PBEsol (partly with r2SCAN force constants) + T-matrix and Boltzmann transport predicts that N on O's site in MgO [Fm-3m] (charge -1, no free-carrier scattering, 1e20 defects/cm³) (remark: the same calculation in r2SCAN missed its lab check on dopants that give free carriers; the defect's scattering is probably a little low) has a κL (300 K, boundary MFP 20 nm) of 18.8 W/(m K), a κL (300 K, boundary MFP 100 nm) of 31.2 W/(m K) and a κL (300 K, boundary MFP 1000 nm) of 42.5 W/(m K).
r2SCAN + T-matrix and Boltzmann transport predicts that Mg on In's site in bixbyite In2O3 [Ia-3] (C2-symmetric In site, charge +1, no free-carrier scattering, 1e20 defects/cm³) (remark: this method missed its lab check on dopants that give free carriers; the defect's scattering is probably a little low) has a κL (300 K, boundary MFP 20 nm) of 3.35 W/(m K), a κL (300 K, boundary MFP 100 nm) of 5.42 W/(m K) and a κL (300 K, boundary MFP 1000 nm) of 9.08 W/(m K).
r2SCAN + T-matrix and Boltzmann transport predicts that molybdenum substituting for gallium in GaAs (gallium(III) arsenide) (net charge -1 per defect, number density 1 x 10^20/cm^3, scattering by free charge carriers excluded) (remark: this method missed its lab check on dopants that give free carriers; the defect's scattering is probably a little low; the change in the bonds probably reaches beyond the atoms calculated) has a κL (300 K, boundary MFP 20 nm) of 6.50 W/(m K), a κL (300 K, boundary MFP 100 nm) of 14.1 W/(m K) and a κL (300 K, boundary MFP 1000 nm) of 25.9 W/(m K).
HSE06 (partly with r2SCAN force constants) + T-matrix and Boltzmann transport predicts that F on As's site in zinc-blende InAs [F-43m] (neutral, F relaxed off the site, like an interstitial beside a vacancy) (remark: the same calculation in r2SCAN missed its lab check; rough, as a distortion around the defect is nearly unstable) has a lattice thermal conductivity κL (300 K, 1e17 defects/cm³) of 27.1 W/(m K), a lattice thermal conductivity κL (300 K, 1e18 defects/cm³) of 26.2 W/(m K), a lattice thermal conductivity (LTC) with 1 × 10^19 defects/cm^3 at T = 300 K of 20.5 W/(m K), a kph (300 K, defect conc. 1e20 cm⁻³) of 10.2 W/(m K) and a κ_lat(300 K) at a defect concentration of 1×10²¹ cm⁻³ of 4.03 W/(m K).
r2SCAN + T-matrix and Boltzmann transport gives tin substituting for aluminum in AlN (aluminium nitride) (defects of charge +1 at 1×10²⁰ cm⁻³, no scattering by free electrons or holes, mean over crystal directions) (remark: this method missed its lab check on dopants that give free carriers) a κL (300 K, defect mass perturbation only) of 142 W/(m K).
r2SCAN + T-matrix and Boltzmann transport gives phosphorus substituting for oxygen in rutile stannic oxide (q = +5, P relaxed off-site to a vacancy–interstitial-like geometry, no electron–phonon scattering, defect density 1e20 cm⁻³, isotropic average) (remark: this method missed its lab check on dopants that give free carriers; its structure depends on the supercell's size) a κL (300 K, defect mass perturbation only) of 46.1 W/(m K).
r2SCAN + T-matrix and Boltzmann transport gives niobium substituting for carbon in 4H-carborundum [No. 186] (Nb_C(k) center in the 4H lattice, off-site geometry, q = +2, 1 unpaired electron, ignoring phonon scattering by electrons and holes, average over x, y and z) (remark: this method missed its lab check on dopants that give free carriers; the defect's scattering is probably a little low; leaves out scattering by the defect's spin or reorientation) a lattice thermal conductivity κL (300 K, 1e17 defects/cm³) of 425 W/(m K), a lattice thermal conductivity κL (300 K, 1e18 defects/cm³) of 395 W/(m K), a lattice thermal conductivity (LTC) with 1 × 10^19 defects/cm^3 at T = 300 K of 285 W/(m K) and a kph (300 K, defect conc. 1e20 cm⁻³) of 135 W/(m K).
PBEsol (partly with r2SCAN force constants) + T-matrix and Boltzmann transport predicts that B on Zn's site in ZnInGaO4 [R3m] (ordered model, charge +1, no free-carrier scattering, 1e20 defects/cm³, averaged over directions) (remark: the same calculation in r2SCAN missed its lab check on dopants that give free carriers; the defect's scattering is probably a little low; the real, disordered material conducts heat much less well) has a LTC at 300 K with the defect modelled solely by changes in interatomic force constants of 18.9 W/(m K).
PBEsol (partly with r2SCAN force constants) + T-matrix and Boltzmann transport predicts that lithium substituting for beryllium in wurtzite beryllia [No. 186] (defects of charge -1 at 1×10²⁰ cm⁻³, no scattering by free electrons or holes, mean over crystal directions) (remark: the same calculation in r2SCAN missed its lab check on dopants that give free carriers) has a κL (300 K, defect mass perturbation only) of 368 W/(m K).
PBEsol (partly with r2SCAN force constants) + T-matrix and Boltzmann transport gives lithium in an interstitial position in Si (elemental silicon) (net charge +1 per defect, number density 1 x 10^20/cm^3, scattering by free charge carriers excluded) (remark: the same calculation in r2SCAN missed its lab check on dopants that give free carriers) a κL (300 K, boundary MFP 20 nm) of 13.1 W/(m K), a κL (300 K, boundary MFP 100 nm) of 29.0 W/(m K) and a κL (300 K, boundary MFP 1000 nm) of 58.2 W/(m K).
r2SCAN + T-matrix and Boltzmann transport predicts that Nb on In's site in zinc-blende InP [F-43m] (neutral, 2 unpaired electrons) (remark: this method missed its lab check; leaves out scattering by the defect's spin or reorientation) has a lattice thermal conductivity κL (300 K, 1e17 defects/cm³) of 64.2 W/(m K), a lattice thermal conductivity κL (300 K, 1e18 defects/cm³) of 63.7 W/(m K), a lattice thermal conductivity (LTC) with 1 × 10^19 defects/cm^3 at T = 300 K of 59.3 W/(m K), a kph (300 K, defect conc. 1e20 cm⁻³) of 39.9 W/(m K) and a κ_lat(300 K) at a defect concentration of 1×10²¹ cm⁻³ of 18.1 W/(m K).
HSE06 (partly with r2SCAN force constants) + T-matrix and Boltzmann transport gives interstitial Ni in wurtzite GaN [P63mc] (charge +2, 2 unpaired electrons, no free-carrier scattering, averaged over directions) (remark: the same calculation in r2SCAN missed its lab check on dopants that give free carriers; the defect's scattering is probably a little low; leaves out scattering by the defect's spin or reorientation) a lattice thermal conductivity κL (300 K, 1e17 defects/cm³) of 238 W/(m K), a lattice thermal conductivity κL (300 K, 1e18 defects/cm³) of 234 W/(m K), a lattice thermal conductivity (LTC) with 1 × 10^19 defects/cm^3 at T = 300 K of 206 W/(m K), a kph (300 K, defect conc. 1e20 cm⁻³) of 123 W/(m K) and a κ_lat(300 K) at a defect concentration of 1×10²¹ cm⁻³ of 51.5 W/(m K).
r2SCAN + T-matrix and Boltzmann transport predicts that Fe on Ga's site in beta-Ga2O3 [C2/m] (octahedral Ga site, charge +2, 3 unpaired electrons, no free-carrier scattering, 1e20 defects/cm³, averaged over directions) (remark: this method missed its lab check on dopants that give free carriers; the defect's scattering is probably a little low; leaves out scattering by the defect's spin or reorientation; the change in the bonds probably reaches beyond the atoms calculated) has a LTC at 300 K with the defect modelled solely by changes in interatomic force constants of 16.4 W/(m K).
HSE06 (partly with r2SCAN force constants) + T-matrix and Boltzmann transport predicts that carbon substituting for oxygen in sapphire (aluminium oxide) (-2 charge state, excluding phonon scattering by free carriers, isotropic average) (remark: the same calculation in r2SCAN missed its lab check on dopants that give free carriers; the defect's scattering is probably a little low; the change in the bonds probably reaches beyond the atoms calculated) has a lattice thermal conductivity κL (300 K, 1e17 defects/cm³) of 37.3 W/(m K), a lattice thermal conductivity κL (300 K, 1e18 defects/cm³) of 37.3 W/(m K), a lattice thermal conductivity (LTC) with 1 × 10^19 defects/cm^3 at T = 300 K of 36.7 W/(m K), a kph (300 K, defect conc. 1e20 cm⁻³) of 32.3 W/(m K) and a κ_lat(300 K) at a defect concentration of 1×10²¹ cm⁻³ of 20.4 W/(m K).
PBEsol (partly with r2SCAN force constants) + T-matrix and Boltzmann transport predicts that Al on Hf's site in monoclinic HfO2 [P21/c] (charge -1, no free-carrier scattering, 1e20 defects/cm³, averaged over directions) (remark: the same calculation in r2SCAN missed its lab check on dopants that give free carriers; the host's anharmonic force constants fit less well than usual) has a κL (300 K, defect mass perturbation only) of 12.3 W/(m K).
PBEsol (partly with r2SCAN force constants) + T-matrix and Boltzmann transport gives hydrogen in an interstitial position in ZnO (zinc(II) oxide) (net charge +1 per defect, number density 1 x 10^20/cm^3, scattering by free charge carriers excluded) (remark: the same calculation in r2SCAN missed its lab check on dopants that give free carriers; the defect's scattering is probably a little low; rough, as an atom is too loosely held to be harmonic) an in-plane (⊥ c) lattice thermal conductivity at 300 K of 26.7 W/(m K) and a lattice contribution to the thermal conductivity in the c direction at 300 K of 29.5 W/(m K).
r2SCAN + T-matrix and Boltzmann transport predicts that fluorine in an interstitial position in cubic diamond (carbon) (neutral charge state with 1 unpaired electron) (remark: this method missed its lab check; leaves out scattering by the defect's spin or reorientation; rough, as an atom is too loosely held to be harmonic) has a lattice thermal conductivity κL (300 K, 1e17 defects/cm³) of 2310 W/(m K), a lattice thermal conductivity κL (300 K, 1e18 defects/cm³) of 2200 W/(m K), a lattice thermal conductivity (LTC) with 1 × 10^19 defects/cm^3 at T = 300 K of 1790 W/(m K), a kph (300 K, defect conc. 1e20 cm⁻³) of 828 W/(m K) and a κ_lat(300 K) at a defect concentration of 1×10²¹ cm⁻³ of 204 W/(m K).
PBEsol (partly with r2SCAN force constants) + T-matrix and Boltzmann transport gives aluminum substituting for boron in zinc-blende boron nitride (neutral charge state, defect density 1×10²⁰ cm⁻³) (remark: the same calculation in r2SCAN missed its lab check) a κL (300 K, boundary MFP 20 nm) of 58.4 W/(m K), a κL (300 K, boundary MFP 100 nm) of 145 W/(m K) and a κL (300 K, boundary MFP 1000 nm) of 278 W/(m K).
HSE06 (partly with r2SCAN force constants) + T-matrix and Boltzmann transport gives Sb on Al's site in zinc-blende AlAs [F-43m] (charge +2, no free-carrier scattering, 1e20 defects/cm³) (remark: the same calculation in r2SCAN missed its lab check on dopants that give free carriers; the defect's scattering is probably a little low; from a small supercell, whose images affect the defect strongly) a LTC at 300 K with the defect modelled solely by changes in interatomic force constants of 65.4 W/(m K).
r2SCAN + T-matrix and Boltzmann transport predicts that yttrium at a substitutional site in Ge (germanium) (Y relaxes away from the ideal site, net defect charge -1, phonon scattering by carriers not included) (remark: this method missed its lab check on dopants that give free carriers; rough, as an atom is too loosely held to be harmonic) has a lattice thermal conductivity κL (300 K, 1e17 defects/cm³) of 59.9 W/(m K), a lattice thermal conductivity κL (300 K, 1e18 defects/cm³) of 56.9 W/(m K), a lattice thermal conductivity (LTC) with 1 × 10^19 defects/cm^3 at T = 300 K of 44.2 W/(m K) and a kph (300 K, defect conc. 1e20 cm⁻³) of 20.8 W/(m K).
PBEsol (partly with r2SCAN force constants) + T-matrix and Boltzmann transport gives zirconium substituting for gallium in GaP (gallium(III) phosphide) (defect charge +1, carrier-phonon scattering not included) (remark: the same calculation in r2SCAN missed its lab check on dopants that give free carriers; the defect's scattering is probably a little low; from a small supercell, whose images affect the defect strongly) a lattice thermal conductivity κL (300 K, 1e17 defects/cm³) of 96.1 W/(m K), a lattice thermal conductivity κL (300 K, 1e18 defects/cm³) of 90.1 W/(m K), a lattice thermal conductivity (LTC) with 1 × 10^19 defects/cm^3 at T = 300 K of 65.6 W/(m K), a kph (300 K, defect conc. 1e20 cm⁻³) of 33.6 W/(m K) and a κ_lat(300 K) at a defect concentration of 1×10²¹ cm⁻³ of 13.5 W/(m K).
PBEsol (partly with r2SCAN force constants) + T-matrix and Boltzmann transport predicts that hydrogen in an interstitial position in cubic boron monoarsenide (net charge -1 per defect, number density 1 x 10^20/cm^3, scattering by free charge carriers excluded) (remark: the same calculation in r2SCAN missed its lab check on dopants that give free carriers; from a small supercell, whose images affect the defect strongly) has a κL (300 K, boundary MFP 20 nm) of 19.9 W/(m K), a κL (300 K, boundary MFP 100 nm) of 57.5 W/(m K) and a κL (300 K, boundary MFP 1000 nm) of 119 W/(m K).
HSE06 (partly with r2SCAN force constants) + T-matrix and Boltzmann transport predicts that phosphorus substituting for antimony in GaSb (gallium(III) antimonide) (neutral charge state, defect density 1×10²⁰ cm⁻³) (remark: the same calculation in r2SCAN missed its lab check) has a κL (300 K, defect mass perturbation only) of 31.5 W/(m K) and a LTC at 300 K with the defect modelled solely by changes in interatomic force constants of 36.2 W/(m K).
PBEsol (partly with r2SCAN force constants) + T-matrix and Boltzmann transport predicts that zirconium substituting for boron in zinc-blende boron monophosphide [No. 216] (1×10²⁰ cm⁻³ defects in the +1 charge state, Zr displaced from the lattice site on relaxation, without phonon–carrier scattering) (remark: the same calculation in r2SCAN missed its lab check on dopants that give free carriers; from a small supercell, whose images affect the defect strongly) has a κL (300 K, defect mass perturbation only) of 155 W/(m K) and a LTC at 300 K with the defect modelled solely by changes in interatomic force constants of 179 W/(m K).